Computed values

| crystal | space group | observed | functional | remark | result |
|---|---|---|---|---|---|
| NaLaRuTaO₆ | F-43m | - | DFT (PBEsol) | - | ρ_calc 7.394 g/cc; nearest-neighbor distance averaged over all atoms 2.125 Å; lattice parameter a 7.857 Å; average distance from the Ru site to its 6 nearest neighbors 1.968 Å |
| InBNAs | P-6m2 | - | PBE+D3(BJ) | - | ρ_calc 4.904 g/cc; nearest-neighbor distance averaged over all atoms 2.011 Å; lattice parameter a 3.483 Å; lattice constant c 6.914 Å; average distance from the In site to its 3 nearest neighbors 2.011 Å |
| In₃B₅N₈ | P3m1 | - | r2SCAN+D3(BJ) | - | ρ_calc 4.669 g/cc; nearest-neighbor distance averaged over all atoms 1.798 Å; lattice parameter a 2.642 Å; lattice constant c 30.03 Å; average distance from the In site to the atoms in its nearest-neighbour shell 2.268 Å |
| Sr2ZrSnO6 | Pmm2 | - | DFT (PBEsol) | - | ρ_calc 5.795 g/cc; nearest-neighbor distance averaged over all atoms 2.186 Å; lattice parameter a 4.107 Å; lattice parameter b 8.155 Å; lattice constant c 4.117 Å; average distance from the Sn site to its 6 nearest neighbors 2.043 Å |
| ZrNbHf₂Si₄ | Pmmm | - | DFT (PBEsol) | - | ρ_calc 8.116 g/cc; nearest-neighbor distance averaged over all atoms 2.668 Å; lattice parameter a 3.778 Å; lattice parameter b 4.652 Å; lattice constant c 7.606 Å; average distance from the Hf site to the atoms in its nearest-neighbour shell 2.848 Å |
| AuInSn | P3m1 | - | DFT (PBE) | - | ρ_calc 9.534 g/cc; nearest-neighbor distance averaged over all atoms 2.847 Å; lattice parameter a 3.735 Å; lattice constant c 6.206 Å; average distance from the Au site to its 6 nearest neighbors 2.850 Å |
| AuCuV2Te4 | P-6m2 | - | DFT (PBE) | - | ρ_calc 6.460 g/cc; nearest-neighbor distance averaged over all atoms 2.596 Å; lattice parameter a 3.993 Å; lattice constant c 16.25 Å; average distance from the Te site to its 4 nearest neighbors 2.706 Å |
| Cd₂InGaO₅ | P6₃/mmc | - | DFT (PBE) | - | ρ_calc 6.382 g/cc; nearest-neighbor distance averaged over all atoms 2.107 Å; lattice parameter a 3.482 Å; lattice constant c 24.25 Å; average distance from the Cd site to its 4 nearest neighbors 2.191 Å |
| CSiO₄ | F222 | - | DFT (PBE) | - | ρ_calc 2.683 g/cc; nearest-neighbor distance averaged over all atoms 1.458 Å; lattice parameter a 4.255 Å; lattice parameter b 8.804 Å; lattice constant c 13.76 Å; average distance from the C site to its 4 nearest neighbors 1.400 Å |
| NbMoS4 | P-6m2 | - | PBE+D3(BJ) | - | ρ_calc 4.896 g/cc; nearest-neighbor distance averaged over all atoms 2.432 Å; lattice parameter a 3.223 Å; lattice constant c 11.96 Å; average distance from the Nb site to its 6 nearest neighbors 2.449 Å |
| In₂GaN₃ | I-4m2 | - | DFT (PBE) | - | ρ_calc 6.490 g/cc; nearest-neighbor distance averaged over all atoms 2.090 Å; lattice parameter a 3.441 Å; lattice constant c 14.75 Å; average distance from the N site to its 4 nearest neighbors 2.117 Å |
| WGeSi | Fdd2 | - | r2SCAN meta-GGA | - | ρ_calc 11.07 g/cc; nearest-neighbor distance averaged over all atoms 2.628 Å; lattice parameter a 4.661 Å; lattice parameter b 9.062 Å; lattice constant c 8.083 Å; average distance from the W site to its 10 nearest neighbors 2.672 Å |
| InF3 | Pm-3m | InF3 (hexagonal, R-3c): density = 4.39 g/cm³ (298 K) | DFT (PBE) | - | ρ_calc 3.906 g/cc; nearest-neighbor distance averaged over all atoms 2.090 Å; lattice parameter a 4.180 Å; average distance from the In site to its 6 nearest neighbors 2.090 Å |
| Hf₄Pt₇Ge₆ | Im-3m | - | DFT (PBE) | - | ρ_calc 14.40 g/cc; nearest-neighbor distance averaged over all atoms 2.681 Å; lattice parameter a 8.340 Å; average distance from the Pt site to the atoms in its nearest-neighbour shell 2.614 Å |
| thortveitite-type Cu₂As₂O₇ | - | Cu2As2O7 (monoclinic): density = 4.67 g/cm³ | DFT (PBEsol) | not the ground state | ρ_calc 4.727 g/cc; nearest-neighbor distance averaged over all atoms 1.731 Å; lattice parameter a 7.281 Å; lattice parameter b 8.229 Å; lattice constant c 4.917 Å; ∠(a, c) of the conventional cell 111.9 degrees |
| WVO₄ | P-6m2 | - | PBE+D3(BJ) | - | ρ_calc 7.497 g/cc; nearest-neighbor distance averaged over all atoms 2.002 Å; lattice parameter a 2.793 Å; lattice constant c 9.795 Å; average distance from the O site to its 3 nearest neighbors 2.002 Å |